Computed values

* gallium(III) arsenide (GaAs), defect pair of an arsenic vacancy and nitrogen incorporated on the arsenic sublattice, spin-polarized, total moment 1 μB at charge state 0 and 0 μB at charge state -1, not the lowest-energy structure but a metastable one at charge state 0: DD-r2SCAN (remark: one charge is never the lowest (negative U); from an extrapolated curve; such values missed their lab check) relaxation energy (charge 0, from the geometry of charge -1) 0.58 eV
* ordered Hf<sub>0.5</sub>Zr<sub>0.5</sub>O<sub>2</sub> in Pc, defect pair of hydrogen at an interstitial site and aluminum incorporated on the zirconium sublattice, spin-polarized, total moment 1 μB at charge state -1 and 0 μB at charge state -2, not the lowest-energy structure but a metastable one at charge state -2: r²SCAN (remark: one charge is never the lowest (negative U); one charge would lose its carrier to a band; from an extrapolated curve; such values missed their lab check) relaxation energy (charge -2, from the geometry of charge -1) 0.62 eV, Huang Rhys factor (charge -2, from the geometry of charge -1) 16